Q: What does DFT-r2SCAN give for PdSn intermetallic (space group Pnma)?
A: The bulk modulus is 108 GPa.